First-principles data

| Formula | Symmetry | Case | Theory | Remark | Result |
|---|---|---|---|---|---|
| Cu7Ge3 | C2/m | - | r2SCAN meta-GGA | - | bulk modulus B 133 GPa |
| ScGe3 | Cmcm | - | r2SCAN meta-GGA | - | net magnetization 0.0 μB per atom |
| Ta4CN | C2/m | - | DFT (PBEsol) | - | net magnetization 0.0 μB per atom |
| Ca2Ga2O5 | Ima2 | (110) facet | r2SCAN meta-GGA | - | surface energy σ 1.4 J/m^2 |
| SnS2 | P21/c | (100) facet | r²SCAN+rVV10 | - | surface energy σ 0.1 J/m^2 |
| Sc5Te4 | I4/m | spin polarization neglected | r²SCAN+rVV10 | - | crystallographic density D_x 5.05 g/cm3; cohesion energy 4.60 eV atom⁻¹; DOS at E_F 1.133 per eV per atom |
| SrRu2Ge2B | P4/mmm | (001) facet | r2SCAN meta-GGA | - | electron work function 1.9 eV |
| NaErCl4 | P2/c | - | r2SCAN meta-GGA | 4f moments left out | net magnetization 0.0 μB per atom |